Computed values

G0W0@ωB97X-D3(BJ)//ωB97X-D3(BJ) run on gaseous Pd(OH)(Me-amd), name: (N,N'-dimethylacetamidinato)(hydroxo)palladium (remark: not checked against measurements) finished: binding energy of occupied level 7 (counted from the highest, with levels of like energy grouped) = 11.5 eV, binding energy of occupied level 8 (counted from the highest, with levels of like energy grouped) = 12.3 eV, binding energy of occupied level 9 (counted from the highest, with levels of like energy grouped) = 12.6 eV, binding energy of occupied level 10 (counted from the highest, with levels of like energy grouped) = 14.0 eV, binding energy of occupied level 11 (counted from the highest, with levels of like energy grouped) = 14.4 eV, binding energy of occupied level 12 (counted from the highest, with levels of like energy grouped) = 14.7 eV